Within r²SCAN+rVV10 with HSE06 band edges, Fd-3m C(111) on P42/mnm MnO2(101) is found to have a valence offset (film less substrate) of 0.714 eV and a conduction offset (film less substrate) of 4.24 eV.

Within r²SCAN+rVV10, CaMg₂As₂ (10-11) on top of GaAs (110) is found to have a work of separation of 0.443 J/m², a shortest distance across of 2.61 Å and an interface dipole of -1.14 eV.

Within r²SCAN+rVV10, I4/mmm In(101) on I4/mmm VNi3(112) is found to have a work of separation of 2.71 J/m², a shortest distance across of 2.48 Å and a contact potential of -1.17 eV.

Within r²SCAN+rVV10 with HSE06 band edges, Ti₃O (0001)/rhombohedral InSe (0001) (remark: this method failed a lab check: a barrier's change between two metals on one substrate) is found to have an electron barrier of 0.553 eV and a hole barrier of 0.571 eV.

Ba7Bi3O2 (I4/mmm) was studied in r2SCAN, where its net magnetic moment equals 0.00 μB/atom.

Co₂Si (101) on top of Y₂O₃ (110) was studied in r²SCAN+rVV10, where its shortest distance across equals 1.68 Å and its interface dipole equals 2.70 eV.

amorphous Si0.7Sc0.3O1.13N0.48 on GaN was studied in r2SCAN (remark: a learned potential made the glass), where its insulator density equals 2.82 g/cm³ and its insulator's optical permittivity equals 3.20.

Within r²SCAN+rVV10, I4/mmm Sr3Ti2O7(001) on I41/amd TiO2(112) is found to have a work of separation of 0.763 J/m², a shortest distance across of 2.52 Å and an interface dipole of -1.38 eV.

LaS (100) on top of Ir (100) was studied in r²SCAN+rVV10, where its work of separation equals 3.05 J/m², its shortest distance across equals 2.48 Å and its contact potential equals -3.75 eV.

Within r²SCAN+rVV10, Nb₄AlC₃ (0001) on top of AlF₃ (0001) is found to have a shortest distance across of 1.79 Å and an interface dipole of -2.00 eV.

Within r2SCAN, a NbTi gate on a-HfSiO₄ (remark: a learned potential made the glass; this method failed a lab check: effective work function on HfO₂) is found to have an effective work function of 4.02 eV.

Within r²SCAN+rVV10 with HSE06 band edges, Pnma Ca2Si(001) on Pna21 ZnSiN2(010) is found to have a valence offset (film less substrate) of 2.49 eV and a conduction offset (film less substrate) of -1.71 eV.

Within r²SCAN+rVV10, Immm V3B4(001) on R32 Ni3Se2(10-11) is found to have a work of separation of 3.39 J/m², a shortest distance across of 2.22 Å and a contact potential of -0.471 eV.

Within r²SCAN+rVV10, Cs₂PtC₂ (10-10) on top of Gd₂O₃ (110) is found to have a work of separation of 0.747 J/m², a shortest distance across of 2.74 Å and an interface dipole of -1.71 eV.

Within r²SCAN+rVV10, GaTe monolayer contacted by Au (110) is found to have a unrelaxed work of separation of 0.720 J/m², a spacing of 2.57 Å, a work function of the contact of 5.03 eV and a change of vacuum level on adding the sheet of -0.927 eV.

Na (100) on top of Hf₃AlN (021), lattice match 2 was studied in r²SCAN+rVV10, where its work of separation equals 1.14 J/m², its shortest distance across equals 3.05 Å and its contact potential equals -1.58 eV.